GGA-PBEsol predicts that In3Ta5 [Im-3m, no. 229] (remark: doubtful: the cell and its end members may not have kept one structure) has an energy of mixing from Ta and In in the Im-3m structure of 271.3 meV/atom.